## Mo(110)-(2×1) with 0.5 ML of O in threefold hollow sites, surface Mo atom (bonded to 2 O and 10 Mo, and to O of the adsorbate; 1.1 Å below the adsorbate-free surface's top heavy atom) beside reacted SiMe3(OEt) (split into C3H9Si (on O) and C2H5O (on Mo)), coverage = 0.89/nm2
RPBE ΔSCF on r2SCAN+rVV10 geometries results
remark: its lab check passed, but had no case like this; other products may be lower
molybdenum 3d5/2 electron binding energy below the Fermi level after calibration against a single experimental peak: 228.31 eV
Mo 3d5/2 BE shift from the substrate signal: 0.41 eV

## hydroxylated α-cristobalite SiO2(101) (single silanols, 4.9 OH/nm²), Mo atom (in C10H23MoN3; bonded to 3 N, and to O of the surface) of the adsorbed product of the step O-Mo(NtBu)2(NMe2)* + O → O-Mo(NtBu)2(NMeCH2)* + OH (earlier: Mo(NtBu)2(NMe2)2 binds at O-H and loses NMe2 as HNMe2), coverage = 0.61/nm2
r2SCAN ΔSCF on r2SCAN+rVV10 geometries results
remark: its lab check passed, but had no case like this; its calibration, in a metal, may not carry over; the product may have lower forms; about the mean of a spin-split line; less sure for a transition metal in a compound
Mo 3d5/2 XPS binding energy referred to the vacuum level of the surface before adsorption and calibrated to a single measured peak: 235.58 eV

## (010)-oriented monoclinic HfO2 between (110)-oriented molybdenum electrodes with an additional 5.6 oxygen atoms per square nanometre, Mo atom (bonded to 13 Mo at 2.55 to 3.23 Å; 2.2 Å into the electrode from the electrode's outer plane) in a stack
LAK ΔSCF on r2SCAN geometries results
remark: atoms' shifts narrowly missed their lab check; one small model of the interface
Mo 3d5/2 CEBE (zero at E_F, scale calibrated to one measured line): 228.14 eV
Mo 3d BE shift vs. the electrode-interior average: -0.05 eV

## Ru(0001) surface with a 1/4 ML p(2×2) oxygen adlayer in hcp hollow sites, Mo atom (in Cl4Mo; bonded to 4 Cl, and to 3 Ru of the surface) of reacted MoCl5 (split into Cl4Mo (on Ru) and Cl (on Ru)), coverage = 0.99/nm2
RPBE ΔSCF on r2SCAN+rVV10 geometries results
remark: its lab check passed, but had no case like this; its calibration, in a metal, may not carry over; other products may be lower; less sure for a transition metal in a compound
molybdenum 3d5/2 electron binding energy below the Fermi level after calibration against a single experimental peak: 228.51 eV

## bare (110)-oriented tungsten surface, Mo atom (in ClMoO2; bonded to 2 O and Cl, and to 2 W of the surface) of reacted MoO2Cl2 (split into ClMoO2 (on W) and Cl (on W)), coverage = 0.88/nm2
PBEsol ΔSCF on r2SCAN+rVV10 geometries results
remark: its lab check passed, but had no case like this; its calibration, in a metal, may not carry over; other products may be lower; less sure for a transition metal in a compound
molybdenum 3d5/2 electron binding energy below the Fermi level after calibration against a single experimental peak: 228.43 eV

## clean amorphous InGaZnO4 surface, Mo atom (bonded to 2 O and 2 Cl, and to 2 O of the surface) of intact adsorbed MoO2Cl2, coverage = 0.86/nm2
r2SCAN ΔSCF on r2SCAN+rVV10 geometries results
remark: its lab check passed, but had no case like this; one small patch, and a learned potential made the glass; partly dissociated, with a bond stretched by over 18%; its calibration, in a metal, may not carry over; at best metastable, as a reacted form is lower; less sure, as electrons probably drifted into a level that the hole pulls down; functionals disagree widely; less sure for a transition metal in a compound
Mo 3d5/2 XPS binding energy referred to the vacuum level of the surface before adsorption and calibrated to a single measured peak: 238.70 eV

## amorphous Al2O3 capacitor with Mo(110) electrodes and 6.2 excess O atoms per nm², added Mo atom (bonded to 4 O at 2.03 to 2.17 Å and 2 Mo at 2.52 to 2.97 Å; 1.9 Å into the amorphous Al2O3 from the electrode's outer plane) at Mo on Al's site (1.9 Å into the amorphous Al2O3 from the electrode's outer plane) in a stack
PBEsol ΔSCF on r2SCAN geometries results
remark: atoms' shifts narrowly missed their lab check; one small model of the interface; the stack has a lower, rebuilt form; includes a wider rearrangement of the stack; a final state screened by an electron from the metal, up to 1 eV under the poorly screened one
Mo 3d5/2 CEBE (zero at E_F, scale calibrated to one measured line): 228.46 eV
E_B(Mo 3d) − mean E_B(Mo 3d, defect-free electrode interior): 0.34 eV
initial-state term of the Mo 3d XPS chemical shift, measured from the mean peak position within the electrode of the model without the defect: 0.55 eV
final-state (FS) part of the molybdenum 3d photoemission shift from the average line inside the electrode before the defect is introduced: -0.21 eV

## hydroxylated monoclinic HfO2(-111), with 2.3 terminal OH and 2.3 bridging OH per nm², Mo atom (bonded to 2 O and 2 Cl, and to 2 O of the surface) of intact adsorbed MoO2Cl2, coverage 0.76 per nm²
r2SCAN ΔSCF on r2SCAN+rVV10 geometries results
remark: its lab check passed, but had no case like this; its calibration, in a metal, may not carry over; less sure, as electrons probably drifted into a level that the hole pulls down; functionals disagree widely; less sure for a transition metal in a compound
Mo 3d5/2 XPS binding energy referred to the vacuum level of the surface before adsorption and calibrated to a single measured peak: 237.53 eV

## bare CoSi2(111), ending in a Si-Co-Si trilayer, Mo atom (in F4Mo; bonded to 4 F, and to Co of the surface) of reacted MoF6 (split into F4Mo (on Co and Si) and 2 × F (on Si)), coverage 0.91 per nm²
PBEsol ΔSCF on r2SCAN+rVV10 geometries results
remark: its lab check passed, but had no case like this; its calibration, in a metal, may not carry over; other products may be lower; less sure for a transition metal in a compound
molybdenum 3d5/2 electron binding energy below the Fermi level after calibration against a single experimental peak: 229.83 eV